Simulation summary

fluorite-type platinum dialuminide (Fm-3m, No. 225), at 600 K by r²SCAN -> cubic anharmonic force as a percentage of the harmonic force at classical thermal displacements 29, 4ph percentage of the scattering rate of heat-carrying modes 26, 100 × κ_C/(κ_P + κ_C) 2
PtVO₄ (I4₁md, No. 109), at 300 K by r²SCAN -> cubic anharmonic force as a percentage of the harmonic force at classical thermal displacements 12, 4ph percentage of the scattering rate of heat-carrying modes 4, 100 × κ_C/(κ_P + κ_C) 2
MgZn₂O₃ (Imm2, No. 44), at 300 K by r²SCAN -> cubic anharmonic force as a percentage of the harmonic force at classical thermal displacements 21, 4ph percentage of the scattering rate of heat-carrying modes 7, 100 × κ_C/(κ_P + κ_C) 0.00
BaMn(AsO₄)₂ (C2/m, No. 12), at 600 K by r²SCAN+U -> cubic anharmonic force as a percentage of the harmonic force at classical thermal displacements 21, 4ph percentage of the scattering rate of heat-carrying modes 27, 100 × κ_C/(κ_P + κ_C) 34